DFT results

Within r2SCAN meta-GGA, tungsten digermanide (Pnma) is found to have a density of 11.57 g/cm³, an energy above competing phases of 71 meV/atom, a cohesive energy of 5.17 eV/atom and a states at Fermi level of 0.11 per eV per atom. Experiment gives WGe2 (MoSi2 type, I4/mmm) a density of 12.1 g/cm³ (X-ray density, Ge-rich limit of homogeneity range, X-ray powder diffraction). Within r2SCAN+rVV10, Nb2Te (P4/nmm) is found to have a density of 8.03 g/cm³, an energy above competing phases of 3 meV/atom, a cohesive energy of 5.70 eV/atom and a states at Fermi level of 0.74 per eV per atom.